Calculations on the reaction RuCpEt(CO)2 → Ru(C5H5)Et(CO)* + CO* (RuCpEt(CO)2 = dicarbonyl(cyclopentadienyl)(ethyl)ruthenium) at a full inhibitor layer of butanethiol (bound by BuSH → C4H9S* + ½ H2; 5.6 per nm²), less one molecule per cell, on clean TiN(100) surface (surface cell area 1.78 nm²) with r2SCAN+rVV10 (remark: a spectator ligand has slipped on or left its metal; an unconfirmed saddle; the inhibitors move aside, over an unknown barrier; the reference layer relaxed to a lower form) yield a Bader charge on the reacting Ti atom in the transition state of 1.87 e, a Bader charge on the reacting Ru atom in the transition state of 0.85 e and a Bader charge on the reacting C atom in the transition state of 0.60 e.